Calculated properties

PBE0-D3(BJ) on r2SCAN+rVV10 geometries gives the reaction Si-O + NH3 → Si-NH2 + H-O of one molecule with one Si-O bond in amorphous Si2N2O (at one 1.61 Å bond picked as typical, with the attacked Si bonded to 1 O and 3 N, and the leaving O to 2 Si at an angle of 163° to the bond) (remark: the same calculation in r2SCAN+rVV10 missed its lab check on reaction energies; a learned potential made the glass; other bonds change too) a reaction energy ΔE referenced to the isolated molecule and the bare glass, negative if favorable of 0.96 eV.